Computed values

Q: What does HSE06 on r2SCAN geometries give for 4H-SiC (P63mc) with a substitutional Bi concentration of 3.0×10²¹/cm³ (6.25% of Si lattice sites) (r2SCAN cell dimensions of the dopant-free crystal, periodic neutral dopants, k site 4-fold coordinated by C, local point group 3m, spin-orbit effects excluded) (remark: not checked against measurements; another form is close in energy, and other methods may prefer it; one dopant per cell can't show mixed charge states)?
A: The n/N_D is 1.

Q: What does HSE06 on r2SCAN geometries give for an O atom (bonded to 1 In, 1 Ga and 1 Zn; 3.23 Å from the defect) at interstitial H (charge +1; as a hydroxyl; nearest metals Ga at 2.5 Å, Zn at 2.5 Å, Zn at 2.7 Å, Ga at 2.8 Å and Ga at 3.0 Å) in InGaZnO4 (amorphous) (remark: such values missed their lab check; a learned potential made the glass; includes a lasting rearrangement of the glass)?
A: The electric quadrupole coupling constant C_Q of the O-17 nucleus is -3.46 MHz.

Q: What does RPBE give for ruthenium at the Σ13 (510)[001] symmetric tilt boundary of body-centered cubic Mo (A = 0.76 nm² per solute) (remark: the same calculation in r2SCAN missed its lab check)?
A: The segregation energy at the most stable site, relative to a substitutional site in bulk Mo (negative = favorable segregation) is -0.81 eV.

Q: What does HSE06-D3//r2SCAN+rVV10 give for SiMe3(NMe2) adsorbed on bare AlN(10-10) (coverage 1.08 per nm², reacted: split into SiC4H12N (on Al and N) and CH3 (on Al), 1 Si-C bond opened) (remark: not checked against measurements; other products may be lower)?
A: The energy change on reactive adsorption of the gas-phase molecule (negative if exothermic) is -4.09 eV.

Q: What does HSE06 on r2SCAN geometries give for an O atom (bonded to 1 In and 3 Zn; 2.98 Å from the defect) at an O vacancy (charge 0; the missing O was bonded to 2 In and 2 Zn; nearest metals In at 2.0 Å, Zn at 2.0 Å, Zn at 2.1 Å, In at 2.4 Å and Zn at 3.4 Å) in amorphous In-Zn-O with In:Zn = 1:2 (remark: such values missed their lab check; a learned potential made the glass; it may ionize in a larger cell; the sign means little, as η is near 1)?
A: The electric quadrupole coupling constant C_Q of the O-17 nucleus is -2.01 MHz.

Q: What does ωB97M-V give for the gas-phase reaction WO(OtBu)4 → WO(OH)(OtBu)3 + Me2C=CH2 (remark: not checked against measurements)?
A: The enthalpy of activation at 298 K (one step) is 187.6 kJ mol⁻¹, the Gibbs free energy of activation at 298 K and 1 bar (one step) is 181 kJ mol⁻¹, the Gibbs free energy of activation at 500 K and 1 bar (one step) is 178 kJ mol⁻¹, the Gibbs free energy of activation at 700 K and 1 bar (one step) is 175 kJ mol⁻¹ and the S_TS − S_reactants at 298 K and 1 bar, single step is 21 J/(mol K).

Task: estimate the r2SCAN+rVV10 result for a free-standing (101) film of 8 cation layers cut from polar orthorhombic (Pca21) Hf0.5Zr0.5O2 (polar axis c, Hf and Zr in alternate planes, with 5 H2O taken up on each face per 37 Å² cell) (remark: not checked against measurements).
Answer: average cation Bader charge in cation layer 7 (counted from the positive polar surface) 2.68 e and average cation Bader charge in cation layer 8 (counted from the positive polar surface) 2.70 e

Q: What does RPBE//rev-vdW-DF2 give for Al(acac)Cl* → Al(acac)* + Cl* on the Al/Ir-terminated IrAl(110) surface (acac: acetylacetonate) (remark: this method puts whole depositions too far uphill)?
A: The reaction energy E_rxn, non-interacting separate adsorbates is -0.40 eV.

Task: estimate the PBEsol on r2SCAN+rVV10 geometries result for a shorted capacitor of wurtzite AlN (0001) between O-ended IrO2(101) electrodes (8 cation planes thick, rutile IrO2 strained to fit the film, single domain) (remark: the same calculation in r2SCAN+rVV10 missed its lab check; an electrode reconstructed; an interface reacted; includes any change in the interface's bonding).
Answer: change in the interfacial barrier E_C − E_F on ferroelectric switching (P away from minus toward the electrode) 0.33 eV

Q: What does r2SCAN+rVV10 give for W_i in cadmoselite (CdSe)?
A: The shortest W–Se bond length, q = +3 is 2.71 angstrom and the shortest W–Se bond length, q = +2 is 2.68 angstrom.

Q: What does a collision-limit estimate on r2SCAN-D4//PBE0-D3(BJ) give for the gas-phase reaction Ga(OMe)3 → Ga(OMe)2 + OMe (remark: not checked against measurements)?
A: The upper limit of log10 k∞ (k∞ in s⁻¹) at 200 °C is -17.4, the upper limit of log10 k∞ (k∞ in s⁻¹) at 300 °C is -11.0 and the upper limit of log10 k∞ (k∞ in s⁻¹) at 400 °C is -6.5.

Q: What does transition-state theory on RPBE//r2SCAN+rVV10 give for the reaction H2S(g) → SH* + H* (dissociative adsorption) at two bonded surface atoms (bare Si and bare Si) on otherwise H-passivated Si(110) surface (surface supercell of 1.25 nm²) (remark: r2SCAN+rVV10 missed its lab check on barriers)?
A: The log10 of the reaction rate per free site in s⁻¹ from the gas at 1 Torr and 600 °C is 2.5, the log10 of the reaction rate per free site in s⁻¹ from the gas at 1 Torr and 800 °C is 2.5, the log10 of the reaction rate per free site in s⁻¹ from the gas at 1 Torr and 1000 °C is 2.5 and the log10(k/s⁻¹) from the adsorbed state at 400 °C is 12.2.

Task: estimate the transition-state theory on HSE06//r2SCAN+rVV10 with r2SCAN+rVV10's prefactor result for Cu on 1L 1T-HfS2 (one adsorbed atom) (remark: the same calculation in r2SCAN+rVV10 missed its lab check on barriers; the program warned about an electronic state; may depend on the cell and k-mesh).
Answer: hop frequency per pathway in the easiest direction at 25 °C 1.2e+06 s⁻¹, hop frequency per pathway in the easiest direction at 100 °C 2.4e+07 s⁻¹, hop frequency per pathway in the easiest direction at 250 °C 7.2e+08 s⁻¹ and hop frequency per pathway in the easiest direction at 400 °C 4.7e+09 s⁻¹

Task: estimate the LDA result for wz-GaN with a cation-site Sc concentration of 16.7% (zero stress, one Ga40Sc8N48 special quasirandom structure (SQS)) (remark: the same calculation in r2SCAN+rVV10 missed its lab check).
Answer: high-frequency relative permittivity ε_∞ perpendicular to c 5.92 and ε_∞ parallel to c 6.10

Q: What does r2SCAN ΔSCF on r2SCAN+rVV10 geometries give for a B atom (bonded to 3 Cl, and to N of the surface) of intact adsorbed BCl3 on β-Si3N4(0001) surface with 6.0 NH2 and 6.0 NH groups per nm² (adsorption density 0.67 nm⁻²) (remark: its lab check passed, but had no case like this)?
A: The B 1s binding energy (referenced to the vacuum level of the adsorbate-free surface, calibrated to one measured line) is 196.57 eV.

Q: What does r2SCAN on HSE06 geometries give for interstitial N in wurtzite GaN [P63mc] (charge +2, spin 1/2, about C1 symmetry, nucleus: N with 1 N at 1.18 Å and 2 Ga at 2.12 to 2.17 Å, part of the defect and with the most spin)?
A: The ¹⁴N quadrupole coupling constant e²qQ/h is 4.45 MHz and the Voronoi spin population of the atom is 0.548 electrons.

Task: estimate the HSE06 on r2SCAN geometries result for a Ga atom (bonded to 4 O; to 5 O without the defect; 2.66 Å from the defect) at interstitial H (charge +1; as a hydroxyl; nearest metals Ga at 2.4 Å, Ga at 2.4 Å, Ga at 2.7 Å, Ga at 2.7 Å and Ga at 2.7 Å) in Ga2O3 (amorphous) (remark: such values missed their lab check; a learned potential made the glass).
Answer: C_Q(⁷¹Ga) 19.1 MHz

Q: What does r2SCAN+rVV10 give for wurtzite GaN with Zn on 16.7% of the cation sites and Ge on 16.7% of the cation sites (stress-free, one quasi-random Ga32Zn8Ge8N48 cell) (remark: not checked against measurements)?
A: The cell parameter a is 3.181 angstrom and the lattice parameter c is 5.183 angstrom.

Task: estimate the rev-vdW-DF2//r2SCAN+rVV10 result for octafluorocyclobutane adsorbed on Ge(100)-(2×1), with one Cl on each dimer atom (not dissociated, surface concentration 0.78E14 cm-2) (remark: not checked against measurements).
Answer: E_ads (negative for stable adsorption) -0.18 eV

Task: estimate the scalar-relativistic PBE0 result for an isolated neutral S–Cr atom pair (energies in the center-of-mass system, collision at zero impact parameter, lowest state found) (remark: not checked against measurements).
Answer: r_min at 1000 eV 0.463 angstrom and r_min at 3000 eV 0.3049 angstrom

Task: estimate the ωB97X-D3(BJ) result for the reactant complex of the gas-phase reaction MoH2Cp2 + Si(NH2)3 → MoHCp2 + SiH(NH2)3 (doublet; second reactant: a molecular model of a K centre, which is a threefold Si with an unpaired electron; surface modeled: silicon nitride).
Answer: r_Mo–H (bond cleaved in the reaction) 1.69 angstrom, MBO of the Mo–H bond that breaks in the reaction 0.67, d(Si–H) for the bond formed by the reaction 1.92 angstrom and Mayer bond order of the Si–H bond formed in the reaction 0.26

Task: estimate the scalar-relativistic r2SCAN result for an isolated neutral Mn–Se atom pair (sign convention: + for a positive Se end, state: lowest found).
Answer: μ(R = 1.2 Å) -0.18 D, μ(R = 1.3 Å) -0.89 D, μ(R = 1.4 Å) -1.56 D, μ(R = 1.5 Å) -2.13 D, μ(R = 1.6 Å) -2.66 D and μ(R = 1.8 Å) -3.69 D

Task: estimate the LAK on r2SCAN geometries result for an O atom (bonded to 4 In; 2.59 Å from the defect) at an O vacancy holding two H (charge +2; as one H on metal and a hydroxyl; the missing O was bonded to 4 In; nearest metals In at 2.0 Å, In at 2.3 Å, In at 2.4 Å, In at 3.0 Å and In at 3.7 Å) in In2O3 (amorphous) (remark: such values missed their lab check; a learned potential made the glass).
Answer: electric quadrupole coupling constant C_Q of the O-17 nucleus -2.93 MHz

Q: What does HSE06 give for wurtzite Al0.83Sc0.17N with Lu on 2.08% of the cation sites (stress-free, one quasi-random Al39Sc8LuN48 cell) (remark: the same calculation in r2SCAN+rVV10 missed its lab check)?
A: The thickness coupling coefficient kt² is 12.6 %.